Simulation summary

GGA-PBEsol gives a neutral vacancy on the Si sublattice (next to 6 Ni and 2 Si) in monoclinic ordered NiGe0.25Si0.75 (#6) (32-atom host supercell, chemical potentials taken from the elemental phases) (remark: doubtful: it includes the strain energy of another functional's geometry) a formation energy E_f of 2.44 eV.

revPBE gives the (010) surface of TiAlAs (Fdd2) (11.1 Å film) a density of states N(E) averaged over approximately E_F ± 0.2 eV of 0.689 states/eV per atom.

r²SCAN gives monoclinic AlGa3In2Sb6 (#8) (remark: doubtful: the cells may differ in a second way, such as a distortion that only some of them made, so their differences needn't come from the stated change) a density of states N(E) averaged over approximately E_F ± 0.4 eV of 0.378 states/eV per atom.

MACE-MPA-0 (machine-learned potential) gives the (010) facet of orthorhombic Si4TiV (#38) (thickness t = 5.2 Å) a specific surface energy of 1.91 J/m^2.

PBE0@PBE gives tetragonal ordered Sn0.5Si0.5O2 (#113) a calculated E_g^dir of 4.749 eV.

MACE-MPA-0 (machine-learned potential) predicts that a neutral vacancy on the O sublattice (next to 1 Al and 2 Si) in monoclinic Al2Ga2O8Si (#12) (39-atom host supercell, chemical potentials taken from the elemental phases) has a formation energy E_f of 6.24 eV.

PBE+D4 gives the (11-20) facet of trigonal ordered Ga0.75Al0.25As0.75Sb0.25 (#156) (thickness t = 8.3 Å) an E_vac − E_VBM of 4.95 eV.

GGA-PBE predicts that the (100) facet of arsenopyrite (AsFeS) (thickness t = 5.2 Å) (remark: doubtful: it includes the strain energy of another functional's geometry) has a specific surface energy of 1.09 J/m^2.